According to r2SCAN with hybrid band edges, the interface between amorphous Si0.6Zr0.4O2 and GaN (remark: a learned potential made the glass; this method failed a lab check: barrier for electrons) has a conduction band offset (CBO, Si0.6Zr0.4O2 relative to GaN) of 2.94 eV. According to r2SCAN+rVV10 with HSE06 band edges, Zr2Se (010) [Pnnm] on top of YVO4 (100) [I41/amd] (remark: this method failed a lab check: a barrier's change between two metals on one substrate) has an electron injection barrier of 0.257 eV and a hole injection barrier of 4.20 eV.